DFT results

crystal & space group & case & theory & remark & result \\
\hline
SrRuO$_{3}$ & Imma, no. 74 & (001) plane strained biaxially by +1.5% & CHGNet 0.3.0 (machine-learned potential) & - & strain energy E$_{s}$ 3.002 meV per atom; avg. in-plane stress (+ = tension) 2.551 GPa \\
Pb2ZrSnO6 & Pmm2 & -1.5% uniaxial strain along [100] & SevenNet-0 (machine-learned potential) & - & strain energy E$_{s}$ 2.022 meV per atom; σ (uniaxial, tension positive) -2.926 GPa \\
Cs$_{4}$HfSnCl$_{12}$ & R-3m, no. 166 & (10-10) plane strained biaxially by -1.5% & PET-OMat-S (machine-learned potential) & - & strain energy E$_{s}$ 0.774 meV per atom; avg. in-plane stress (+ = tension) -0.246 GPa \\
ordered Cd$_{0.5}$Hg$_{0.25}$Zn$_{0.25}$Se & Cm, no. 8 & (001) plane strained biaxially by +1% & Stillinger-Weber (force field) & - & strain energy E$_{s}$ 1.575 meV per atom; avg. in-plane stress (+ = tension) 0.956 GPa \\
SiGe3O8 & C2 & +3% uniaxial strain along [100] & CHGNet 0.3.0 (machine-learned potential) & - & strain energy E$_{s}$ 1.568 meV per atom; σ (uniaxial, tension positive) 1.159 GPa \\
Be5Sc & P6/mmm & -0.5% biaxial strain in the (0001) plane & PET-MAD-S 1.6 (machine-learned potential) & - & strain energy E$_{s}$ 0.422 meV per atom; avg. in-plane stress (+ = tension) -1.316 GPa \\
TiNbRu2 & P4/mmm & -1% biaxial strain in the (001) plane & MACE-MPA-0 (machine-learned potential) & - & strain energy E$_{s}$ 1.151 meV per atom; avg. in-plane stress (+ = tension) -1.218 GPa \\
CdZn5O6 & Pmm2 & +2.4% biaxial strain in the (001) plane, other dimensions held & DFT-PBE & doubtful & strain energy E$_{s}$ 10.99 meV per atom \\
ZrTaNbVC$_{4}$ & R3m, no. 160 & (0001) plane strained biaxially by +2% & PET-OMat-S (machine-learned potential) & - & strain energy E$_{s}$ 13.57 meV per atom; avg. in-plane stress (+ = tension) 9.515 GPa \\
Cd2PCl & - & sheet, +2.4% uniaxial strain in its plane, at right angles to a shortest lattice vector, other dimensions held & PBE+D3 & - & strain energy E$_{s}$ 3.324 meV per atom; uniaxial stress (tension positive) 1.084 N/m \\
InAl$_{2}$P$_{3}$ & P3m1, no. 156 & under biaxial strain of -3.6% in the (0001) plane, other dimensions fixed & GFN1-xTB (tight binding) & - & strain energy E$_{s}$ 33.54 meV per atom; avg. in-plane stress (+ = tension) -7.025 GPa \\
Be$_{4}$CuAl & F-43m, no. 216 & (110) plane strained biaxially by -4.5% & DFT-PBE & doubtful & strain energy E$_{s}$ 41.82 meV per atom \\
Fe$_{2}$Co$_{3}$Pt$_{3}$ & P4mm, no. 99 & under uniaxial strain of -1% in the [100] direction & PET-OMat-S (machine-learned potential) & - & strain energy E$_{s}$ 0.594 meV per atom; σ (uniaxial, tension positive) -1.471 GPa \\
InGa5Te6 & - & sheet, +1.2% biaxial strain in its plane & CHGNet 0.3.0+D3(BJ) (machine-learned potential) & - & strain energy E$_{s}$ 0.633 meV per atom; average in-plane stress (tensile positive) 0.226 N/m \\
Pt$_{2}$NiCd & C2/m, no. 12 & under biaxial strain of +1% in the (010) plane, other dimensions fixed & MACE-MPA-0 (machine-learned potential) & - & strain energy E$_{s}$ 3.596 meV per atom; avg. in-plane stress (+ = tension) 3.622 GPa \\
BaSrIrO$_{4}$ & I4mm, no. 107 & under biaxial strain of +2.4% in the (001) plane, other dimensions fixed & MACE-MPA-0 (machine-learned potential) & - & strain energy E$_{s}$ 12.39 meV per atom; avg. in-plane stress (+ = tension) 5.150 GPa \\
ordered Hf$_{0.25}$Zr$_{0.5}$Ti$_{0.25}$O$_{2}$ & I-42m, no. 121 & under biaxial strain of -3% in the (110) plane, other dimensions fixed & DFT-r2SCAN & - & strain energy E$_{s}$ 27.09 meV per atom; avg. in-plane stress (+ = tension) -14.16 GPa \\
Ba$_{2}$TaRuO$_{6}$ & P4/mmm, no. 123 & uniaxially strained by -3% along [100], zero transverse strain & DFT-PBEsol & doubtful & strain energy E$_{s}$ 14.16 meV per atom; σ (uniaxial, tension positive) -11.41 GPa \\
MgZnSiO$_{4}$ & I2$_{1}$2$_{1}$2$_{1}$, no. 24 & under uniaxial strain of +1% in the [010] direction & rigid-ion Morse (force field) & - & strain energy E$_{s}$ 0.185 meV per atom; σ (uniaxial, tension positive) 0.513 GPa \\
Co$_{3}$Cu$_{3}$Cd$_{2}$N$_{2}$ & P-4m2, no. 115 & (001) plane strained biaxially by +1.6% & PET-OMat-S (machine-learned potential) & - & strain energy E$_{s}$ 4.285 meV per atom; avg. in-plane stress (+ = tension) 3.526 GPa \\
ordered Sn$_{0.25}$Ge$_{0.5}$Si$_{0.25}$O$_{2}$ & Cmm2, no. 35 & (001) plane strained biaxially by +2% & rigid-ion Morse (force field) & - & strain energy E$_{s}$ 11.13 meV per atom; avg. in-plane stress (+ = tension) 8.731 GPa \\
ordered Sn$_{0.5}$Si$_{0.25}$Ge$_{0.25}$O$_{2}$ & Pmmm, no. 47 & under uniaxial strain of +1% in the [100] direction & PET-MAD-S 1.6+D3(BJ) (machine-learned potential) & - & strain energy E$_{s}$ 1.181 meV per atom; σ (uniaxial, tension positive) 3.634 GPa \\
ordered Mg$_{0.5}$Hg$_{0.5}$S & R3m, no. 160 & (0001) plane strained biaxially by +3% & PET-MAD-S 1.6 (machine-learned potential) & - & strain energy E$_{s}$ 12.50 meV per atom; avg. in-plane stress (+ = tension) 2.781 GPa \\
GaAl$_{11}$ & Amm2, no. 38 & [010]–[001] shear strain: +2.25% & PET-MAD-S 1.6 (machine-learned potential) & - & strain energy E$_{s}$ 0.716 meV per atom; stress in shear 0.663 GPa \\